DFT results

tantalum(III) nitride (TaN) in #189, ε-phase, [2$\bar{1}$$\bar{1}$0] tension, all other stress components relaxed
functional: GGA-PBEsol
remark: the same calculation in r2SCAN missed its lab check
theoretical tensile strength, taken at the first true-stress peak: 59.6 GPa

bare rutile SnO2(110), ordered monolayer of the carboxylic acid C8H8O2 (R-COOH → RCOO* + H*, R = benzyl, H* on a surface anion), 4.66 molecules per nm², 2 per cell
functional: BEEF-vdW on rev-vdW-DF2 geometries
remark: this kind of calculation missed its lab check; sensitive to the slab's thickness; such changes were mostly too negative; not every molecule is bonded to the surface; protons moved, so the layer isn't quite the equation's product
coating-induced work function change Δφ from the vacuum level shift under flat-band conditions: -1.84 eV